SevenNet-l3i5 (machine-learned potential) gives CdInScO4 (space group R3m) an elastic constant C44 of 30.25 GPa, a Poisson's ratio (Hill average) of 0.370, a longitudinal speed of sound in a polycrystal of 5.689 km/s, a transverse speed of sound in a polycrystal of 2.582 km/s and an elastic Debye temperature of 357.7 K.